First-principles data

Within PBE, Sb2GaP2As (space group P3m1) is found to have an energy of formation of 0.09 eV/atom.
ordered Al0.6Ga0.4P0.2As0.8 (space group R3m) was studied in PBE+D3(BJ), where its energy of formation equals -0.42 eV/atom.
Within vdW-DF, AlB3P4 (space group Imm2) (remark: doubtful: it includes the strain energy of another functional's geometry) is found to have an energy of formation of 0.04 eV/atom.
Within LDA, Cd4MgS3Te2 (space group I4mm) is found to have an energy of formation of -0.57 eV/atom.
SnCuO2 (space group P4mm) was studied in r2SCAN+rVV10 (remark: doubtful: it includes the strain energy of another functional's geometry), where its energy of formation equals -0.98 eV/atom.
PbMgS2 (space group I4/mcm) was studied in r2SCAN+rVV10, where its energy of formation equals -1.06 eV/atom.
Within PBE+U, Mg3Co3B4O12 (space group R3) is found to have an energy of formation of -2.50 eV/atom.
anatase-type tin dioxide was studied in PBE, where its energy of formation equals -1.59 eV/atom. Experiment gives SnO2 (tetragonal, P42/mnm) a formation enthalpy of -580.7 kJ/mol (298 K).
LaYAl2O6 (space group I-42m) was studied in RPBE (remark: doubtful: it includes the strain energy of another functional's geometry), where its energy of formation equals -3.13 eV/atom.
Within LDA, Ge2Ga2Te5 (space group P-3m1) (remark: doubtful: it includes the strain energy of another functional's geometry) is found to have an energy of formation of -0.12 eV/atom.
Within PBEsol, TiNbCGe (space group R3m) is found to have an energy of formation of -0.68 eV/atom.
CdHgSe2 (space group P-4m2) was studied in PET-OMAD-S (machine-learned potential), where its energy of formation equals -0.38 eV/atom.
Ge3Bi2Se3Te3 (space group C2/m) was studied in optB88-vdW (remark: doubtful: it includes the strain energy of another functional's geometry), where its energy of formation equals -0.16 eV/atom.
Within PW91, Co2AgCu2 (space group R-3m) (remark: doubtful: it includes the strain energy of another functional's geometry) is found to have an energy of formation of 0.18 eV/atom.
Within PBEsol, Pb3SnTi2O9 (space group Cmmm) is found to have an energy of formation of -2.05 eV/atom.
Within LDA, GaScO3 (space group R3c) (remark: doubtful: it includes the strain energy of another functional's geometry) is found to have an energy of formation of -3.01 eV/atom.